DFT results

According to HSE06 on r2SCAN+rVV10 geometries, hexagonal 2H-MoS2 (P63/mmc) with Mo sites 4.17% occupied by Hf (7.7×10²⁰ dopants/cm³) (periodically doped bulk layered solid, neutral dopants, cell held at the pristine r2SCAN+rVV10 size and shape, no spin-orbit interaction) (remark: not checked against measurements; the valence band edge is ill-defined) has a theoretical in-gap impurity band centroid above the valence band edge of 0.05 eV, a theoretical low-energy edge of the impurity band in the forbidden gap, measured from the VB top of -0.02 eV, a theoretical top of the impurity band in the band gap, measured from the valence band maximum of 0.25 eV, an occupancy of the in-gap impurity band of 0.0 %, a fraction of the in-gap impurity band localized on Hf of 9 % and a projection of the in-gap impurity band onto the atoms adjacent to Hf of 12 %.
At the TASK on r2SCAN+rVV10 geometries level, hexagonal 2H-WSe2 (P63/mmc) with Se sites 2.08% occupied by Si (6.7×10²⁰ dopants/cm³) (periodically doped bulk layered solid, neutral dopants, cell held at the pristine r2SCAN+rVV10 size and shape, no spin-orbit interaction) (remark: not checked against measurements) shows a theoretical in-gap impurity band centroid above the valence band edge of 0.86 eV, a theoretical low-energy edge of the impurity band in the forbidden gap, measured from the VB top of 0.81 eV, a theoretical top of the impurity band in the band gap, measured from the valence band maximum of 0.99 eV, an occupancy of the in-gap impurity band of 0.0 %, a fraction of the in-gap impurity band localized on Si of 27 % and a projection of the in-gap impurity band onto the atoms adjacent to Si of 26 %.